Computed values

a 5-layer stack of WSe2 in AbA CaC AbA BcB CaC stacking, sites lettered from the bottom, anions in capitals by HSE06 on r2SCAN+rVV10 geometries (remark: not checked against measurements) -> CBM energy at 0.56 of the distance from Γ to K, referenced to the top-surface vacuum level -3.689 eV, fraction of the CBM state localized on layer 1 from the bottom 13 %, fraction of the CBM state localized on layer 2 from the bottom 39 %, fraction of the CBM state localized on layer 3 from the bottom 32 %, fraction of the CBM state localized on layer 4 from the bottom 13 %, fraction of the CBM state localized on layer 5 from the bottom 3 %